Simulation summary

With revTPSS, we obtain for In4 P1 Sb3 [P-43m, cubic] an average volume per atom of 32.7 Å3/atom. Calculations on In1 S3 Zr2 [P-3m1, trigonal] (at 1.5 gigapascals) with PBE+SOC yield a DOS near E_F (about ±0.2 eV) of 0.467 states/eV per atom. Calculations on ZrHfN2 [P4/mmm] with PBEsol yield a lowest optical phonon frequency at Γ (imaginary shown as negative) of 176.4 cm^-1. Calculations on N1 P1 Ti2 [P4/mmm, tetragonal] (at 12 gigapascals) with LDA yield a calculated electronic band gap of 0.00 eV. With r2SCAN, we obtain for Mo1 Se3 Te1 Zr1 [P3m1, trigonal] (-2.4% biaxial strain in (0001), no Poisson relaxation) a DOS near E_F (about ±0.2 eV) of 0.431 states/eV per atom. Calculations on α-tungsten trioxide [P4/nmm, tetragonal] ((001) in-plane biaxial strain of -1%) with SevenNet-0 (machine-learned potential) (remark: without LO-TO splitting) yield a maximum zone-center phonon frequency (no LO-TO splitting) of 1010 cm^-1. Calculations on C1 Ge1 Si2 [P3m1, trigonal] (uniaxial ε_[0001] = -2.25%, ε_⊥ = 0) with LDA yield a DOS near E_F (about ±0.4 eV) of 0.164 states/eV per atom. Calculations on copper(II) sulfide [P42/mmc, tetragonal] (uniaxial strain ∥ [110]: -1.5%) with PW91 yield a DOS near E_F (about ±0.2 eV) of 0.390 states/eV per atom and a Fermi-surface average of v_F of 6.229 10⁵ m/s.